ZrNiPt2 (space group P4/mmm)
functional: r²SCAN
resistivity ρ at 300 K: 13.0 μΩ cm

ordered PtSe0.25S0.75 (space group P-4m2)
functional: r²SCAN
average volume per atom: 19.4 Å^3/atom

Ba2PbHfO6 (space group R-3)
functional: r²SCAN
net magnetization: 0.00 Bohr magnetons per atom

LiPdSb (space group Cmcm)
functional: GGA-PBEsol
resistivity ρ at 300 K: 46.3 μΩ cm